Calculated properties

MgNH (P4/nmm) | r2SCAN | electron effective mass in the lightest direction 0.28 m₀ | largest principal value of the conduction-band effective mass tensor 0.42 m₀ | electron density-of-states effective mass 0.31 m₀ | energy separation to the next conduction band at the CBM 1.71 eV | closest approach in energy of the next band to the lowest conduction band in the vicinity of the CBM 1.65 eV | hole effective mass in the lightest direction 1.35 m₀